DFT results

With HISS, we obtain for Ga₃Al₂N₃Sb₂ in R3m a computed band gap of 0.00 eV. With DFT-r2SCAN, we obtain for NiAs-type NbS in P63/mmc (-1% uniaxial strain along [1-100]) a density of states within about 0.2 eV of the Fermi level of 0.645 states/eV per atom, a mean Fermi velocity of 5.387 10⁵ m/s, an energy relative to the unstrained cell of 0.773 meV/atom and a uniaxial stress, positive in tension of -1.649 GPa. Calculations on 4H(a)-TaSe₂ (-3% biaxial strain in the (0001) plane) with rVV10 (remark: without LO-TO splitting) yield a top optical phonon of 268 cm-1. Calculations on FeRh₂In in P4/mmm (-4.5% uniaxial strain along [100]) with DFT-HSE06 yield a computed band gap of 0.00 eV. Calculations on CsCuCdSe2 in Cmme with DFT-PBEsol yield a static permittivity of 10.8. Calculations on BaPt3Cu2 in P6/mmm with DFT-PBEsol yield a lowest optical phonon at the zone centre (negative if imaginary) of 71.81 cm⁻¹. With DFT-HSE06, we obtain for Y2SbO2 in I4/mmm an energy of formation of -2.88 eV/atom. With vdW-DF3-opt1, we obtain for MgYCuZn in F-43m a volume of 18.2 Å³/atom.